DFT results

At the DFT-r2SCAN level, Pd2Y6Si (P-62m) shows a magnetization M of 0.00 Bohr magnetons per atom.

At the DFT-r2SCAN level, NpSr2O4 (Pbam) shows a magnetization M of 0.43 Bohr magnetons per atom.